Calculated properties

Formula; Symmetry; Functional; Ideal polarisation reversal field [MV/cm]
ScBiO3; R3c; a switching path (energies and Berry phases in r²SCAN); 13.8
BeCdS2; Pna2_1; a switching path (energies and Berry phases in r²SCAN); 37.5
chalcopyrite ZnSiAs2; -; a symmetry test for polarity (on r²SCAN+rVV10's structure); 0
Zn4MgSe5; Cmc2_1; a switching path (energies and Berry phases in r²SCAN); 35.2
WScMgNaO6; P2_1; a switching path (energies and Berry phases in r²SCAN); 55.5
SnLi2Se3; Cc; a switching path (energies and Berry phases in r²SCAN+rVV10); 42.0
WYCaNaO6; P2_1; a switching path (energies and Berry phases in r²SCAN); 52.4
GaScO3; Pna2_1; a switching path (energies and Berry phases in r²SCAN+rVV10); 288.1